Simulation summary

Task: estimate the PET-MAD-S 1.6 (machine-learned potential) result for Al2SSe2 (Cc) (+2% biaxial strain in the (010) plane, other dimensions held).
Answer: strain energy 4.915 meV atom⁻¹ and mean in-plane stress σ_∥ (positive = tensile) 1.553 GPa

Task: estimate the DFT (PBEsol) result for RuCd2 (P4/mmm) (on the lattice of RuIn2) (remark: doubtful).
Answer: Fermi-surface average of v_F 4.178 10⁵ m/s

Task: estimate the DFT (PBEsol) result for MgZnHg4Se4Te2 (Cm).
Answer: volume per atom 29 Å³ per atom

Task: estimate the DFT (r2SCAN) result for AgAl4 (C2/m) (on the lattice of AgZn4).
Answer: mean density of states in a window of roughly ±0.2 eV centred on E_F 0.332 states/eV per atom, ħω_p (directional average) 9.236 eV and ⟨ρλ⟩ (orientational average) 7.186 10⁻¹⁶ Ω m²

Q: What does vdW-DF-cx give for Ti3Ni2Ga (P4/mmm) (remark: doubtful: it includes the strain energy of another functional's geometry)?
A: The formation energy is -0.4 eV/atom.

Q: What does DFT (r2SCAN) give for NbW2TiC4 (Cmm2)?
A: The formation energy is -0.2 eV/atom.

Q: What does DFT (r2SCAN) give for Ba6NaCd2In3 (Immm) (-1% biaxial strain in the (010) plane)?
A: The unit-cell edge length a is 5.982 Å, the lattice parameter b is 8.690 Å, the cell length c is 17.98 Å, the crystallographic density D_x is 5.032 g/cc, the average nearest-neighbor distance is 3.654 Å and the minimum first-shell distance around Na is 3.781 Å.

Task: estimate the hybrid DFT (HSE06) result for Cs4Ag2CuAuTe4 (Imm2).
Answer: formation energy -0.8 eV/atom